First-principles data

| Formula | Case | Method | Remark | Quadrupolar coupling constant of ⁹¹Zr [MHz] |
|---|---|---|---|---|
| m-zirconia | Mn_{Zr}, charge 0, spin 3/2, about C1 symmetry, nucleus: Zr with 7 O at 2.06 to 2.28 Å, 3.3 Å from the atom with the most spin | r2SCAN on HSE06 geometries | not checked against measurements | -30.0 |